compound  system  functional  remark  nuclear quadrupole coupling constant C_Q of ¹⁷O [MHz]  electric-field-gradient (EFG) asymmetry η
low-density a-InGaZnO4 (ρ = 5.53 g/cm³)  O atom (of a hydroxyl; neighbours Ga at 1.94 Å (which has 4 O), Zn at 1.98 Å (4 O); H at 1.000 Å; 1.0 Å from the defect) at interstitial H (charge -1; as a hydroxyl; nearest metals Ga at 2.3 Å, Zn at 2.4 Å, Zn at 2.7 Å, Ga at 2.8 Å and In at 2.9 Å)  HSE06 on r2SCAN geometries  such values missed their lab check; a learned potential made the glass; metals trap two of the electrons, and in HSE06 such forms are almost never as stable as charge +1  6.60  0.19